Computed values

Crystal & Space group & System & Theory & Remark & Result \\
\hline
CoTi$_5$ & Cmmm & - & AM05 & doubtful: it includes the strain energy of another functional's geometry & formation energy -0.1 eV/atom \\
AgBa$_2$O$_4$Sc & P4/mmm & - & r2SCAN0 & - & theoretical smallest direct gap 4.223 eV \\
boron monoselenide (BSe) & R-3m & at 0.5 GPa & r2SCAN+D3(BJ) & - & change in volume -1.461 % \\
HgRb$_2$Se & Fm-3m & on the lattice of Cs2HgSe & M06-SX & - & theoretical smallest direct gap 2.485 eV \\